First-principles data

Bi3 Ge2 Sb1 Te8, ultrathin sheet, -1.5% equibiaxial in-plane strain by PBEsol -> strain energy Es 3.696 meV atom⁻¹, mean in-plane stress (σxx + σyy)/2 (negative in compression) -1.706 N/m
Ba2 Cr1 Mn1 O6 (space group P4/mmm, tetragonal) by PBE+U -> N(E) within ~0.2 eV of EF 0.510 states/eV per atom, spin polarization P close to the Fermi level 92.60 %, largest local magnetic moment (spin contribution) 3.481 μ_B
Cd1 Se1 Te1 Zn1 (space group R3m, rhombohedral) by PBEsol -> formation energy per atom -0.49 eV per atom
Ge1 Si1 (space group Cm, monoclinic), pressurized to 1 GPa by GFN1-xTB (tight binding) -> calculated direct band gap 0.471 eV
Cd1 Hg1 S4 Zn2 (space group P3m1, trigonal) by r2SCAN -> reciprocal of the direction-averaged inverse hole effective mass 0.531 mₑ
Al9 Nb1 Zr2 (space group C2/m, monoclinic) by MACE-MPA-0 (machine-learned potential) -> formation energy per atom -0.46 eV per atom
Ge1 N4 O2 Si2 Ti1 (space group P1, triclinic), uniaxial strain ε = -2.4% along [010] by PBEsol -> strain energy Es 3.918 meV atom⁻¹, applied uniaxial stress (σ > 0 for tension) -3.760 GPa
Al2 Cd3 O6 (space group R3m, rhombohedral) by PBEsol (remark: doubtful) -> N(E) within ~0.4 eV of EF 0.052 states/eV per atom
B6P (boron subphosphide) (space group R-3m, rhombohedral), pressurized to 4.5 GPa by LDA -> cell volume per atom 8.3 Å3/atom
As2 H2 Ni2 O10 Pb1 (space group C2/m, monoclinic), with the lattice vectors of H2PbRu2As2O10 by LDA -> calculated energy band gap 0.16 eV
antifluorite Mg2Sn (space group Fm-3m) by r2SCAN -> calculated direct band gap 2.015 eV [experimental value: smallest direct gap 1.2 eV]
LaPd2Ge2 (space group I4/mmm) by LDA (remark: doubtful: it includes the strain energy of another functional's geometry) -> formation energy per atom -0.87 eV per atom